Simulation summary

[derived from r²SCAN and from the RPA on formation and cohesion (on r²SCAN's orbitals)] TiCoPt (P4/nmm, no. 129): excess of the RPA's formation energy over the functional's = 0.12 eV per atom
[PBE0] Sr5(BO3)3I (C2221, no. 20): magnetic moment = 0.00 μB per atom
[r2SCAN meta-GGA] GaTi4N3 (P63/mmc, no. 194): density = 5.64 g/cm³, energy above competing phases = -19 meV/atom, cohesive energy = 6.15 eV/atom, states at Fermi level = 0.17 per eV per atom
[r2SCAN meta-GGA] stannite Cu2ZnSiTe4 (I-42m), (103) surface: surface energy = 0.44 J/m²
[DFT (PBEsol)] MnCoSi2 (P21, no. 4), (011) face, spin polarization neglected: surface energy = 2.60 J/m²
[HSE06+D3] ordered AgGaTe1.5S0.5 (C2, no. 5): magnetic moment = 0.00 μB per atom
[r2SCAN meta-GGA] Fe2ReAl (P4/mmm, no. 123): bulk modulus = 185 GPa
[r2SCAN meta-GGA] K2PdAs2 (Cmcm, no. 63): formation energy = -0.63 eV per atom